compound; symmetry; system; method; remark; result; experiment
Pb5SSe2Te2; Immm; -; WC; doubtful; mean electron effective mass 0.15 electron masses; -
TaTiNi10; C2/m; -; AM05; -; density of states within about 0.4 eV of the Fermi level 1.026 states/eV per atom; -
Sc4Ru3Pd; P4/mmm; -; DFT (r2SCAN); -; "lattice constant a 4.535 Å; lattice constant c 6.442 Å"; -
La1 O8 Sc2 Y1; Cm; -; SevenNet-0 (machine-learned potential); -; "shear modulus (Hill average) 38.80 GPa; Young's modulus (Hill average) 105.2 GPa; highest zone-centre vibration of the computed cell 733.5 cm⁻¹; energy of mixing from YScO4 and LaScO4 in the Cm structure 2.818 meV/atom; Poisson's ratio (Hill average) 0.356; longitudinal speed of sound in a polycrystal 5.961 km/s"; -
Br4 Ca1 Tl2(100) slab; C2/m; 6.1 Å film; DFT (r2SCAN); -; surface energy 0.11 J/m²; -
Ge1 La1 Zr1; P4/nmm; neutral Zr self-interstitial, 24-atom cell, from the pure elements; MACE-MPA-0 (machine-learned potential); -; formation energy 2.01 eV; -
Ba3 Ga1 Zn3; P-1; Zr dopant on a Ba site (7-fold site), 1 in 12; optB88-vdW; doubtful: it includes the strain energy of another functional's geometry; substitution energy 1.56 eV; -
K4Ag2SbBi; Amm2; neutral Bi vacancy, 32-atom cell, from the pure elements; hybrid DFT (HSE06); doubtful: it includes the strain energy of another functional's geometry; formation energy 2.89 eV; -
MgZr3Pt2PdIn2; Amm2; (010) surface, 19.6 Å film; v2-sregTM; -; density of states within about 0.2 eV of the Fermi level 0.720 states/eV per atom; -
Ge8 Ni3 Pt5 Si8; I4/mmm; -; DFT (r2SCAN); -; formation energy -0.30 eV per atom; -
Ag1 Bi1 Sn1; F-43m; Hg dopant on an Ag site, 1 in 8; DFT (PBEsol); -; substitution energy 0.20 eV; -
Al2 In4 N1 P5; Pm; Sn dopant on a P site (site 4 of 5), 1 in 10; DFT (PBEsol); doubtful; substitution energy 1.92 eV; -
Zr2Ge; I4/mcm; -; PET-MAD-S 1.6 (machine-learned potential); -; formation energy -0.80 eV per atom; -
H1 Se2 Ta1; R3m; two-dimensional (2D) nanosheet, 2 layers; HSE12s; -; ionization potential 6.28 eV; -
epsilon-FeSi-type NiSi(001) slab; -; 6.7 Å film; r2SCAN+rVV10; -; work function 4.73 eV; NiSi (Pnma): work function = 4.82 eV
scheelite-type YVO4; -; Zn dopant on a vanadium site, 1 in 4; MS2; -; "net spin moment of the cell 3 μB; largest spin moment on one atom 0.645 μB"; -